| Compound | Space group | Method | Cell volume per atom [Å^3/atom] |
|---|---|---|---|
| Pt2Cu4Al | Cm | MACE-MPA-0 (machine-learned potential) | 13.6 |
| Pd2Au2AgCu2 | C2/m | BEEF-vdW | 16.0 |
| Nb4ZnSnC2 | P-6m2 | DFT (PBEsol) | 14.9 |
| W3Co2Rh | P-1 | DFT (PBEsol) | 13.3 |
| Sc4TiIn5 | P4/mmm | PET-OMat-S (machine-learned potential) | 21.8 |
| ScAgSnS4 | Imma | DFT (PBEsol) | 21.6 |
| SrGaAlS4 | P4/nbm | PET-OMat-S (machine-learned potential) | 24.3 |
| Ti2Mn2VNiAl2 | P-4m2 | MACE-MPA-0 (machine-learned potential) | 13.3 |
| Be8SeO7 | P3m1 | r2SCAN meta-GGA | 8.0 |
| Mg5HgO6 | C2/m | MACE-MPA-0+D3(BJ) (machine-learned potential) | 10.2 |
| MgZnSc4Se8 | F-43m | rev-vdW-DF2 | 24.6 |
| Rh2CoSn | I4/mmm | N12 | 14.3 |